{"formula": "InS4", "sg": "I-4, no. 82", "xc": "HSE06", "calculated minimum vertical gap between the valence and conduction bands [eV]": 2.82, "calculated density [g/cm³]": 2.06, "energy relative to competing phases [meV atom⁻¹]": 208}
{"formula": "Na6CaLaTe2", "sg": "P4/nmm, no. 129", "xc": "r2SCAN", "calculated density [g/cm³]": 2.55, "energy relative to competing phases [meV atom⁻¹]": 59, "E_coh [eV per atom]": 2.40, "DOS(E_F) [per eV per atom]": 0.45}
{"formula": "Ta8W", "sg": "P-31m", "xc": "r2SCAN", "G [GPa]": 72, "Young's modulus E [GPa]": 193}
{"formula": "CuAuAl2Te4", "sg": "I-4, no. 82", "case": "temperature: 300", "xc": "Boltzmann equation in r2SCAN", "average lattice thermal conductivity at room temperature from the Boltzmann transport equation with r2SCAN [W m⁻¹ K⁻¹]": 1.23, "r2SCAN BTE phonon thermal conductivity κ_ph in the direction of poorest heat conduction at room temperature [W m⁻¹ K⁻¹]": 1.00, "max-to-min anisotropy ratio of the phonon thermal conductivity at room temperature from r²SCAN BTE calculations": 1.34, "r2SCAN Boltzmann-equation mean phonon linewidth relative to frequency at room temperature [%]": 3.82, "wave-like tunneling fraction of the lattice thermal conductivity at room temperature from the Boltzmann transport equation with r2SCAN [%]": 7.40}